First-principles data

trigonal InGaNAs (space group P3m1, no. 156), +0.8% isotropic strain within the (0001) plane
functional: GGA-PBEsol
atomic volume: 19 A^3/atom

SrScSn2Si2 (space group Amm2)
functional: GGA-PBEsol
atomic volume: 23 A^3/atom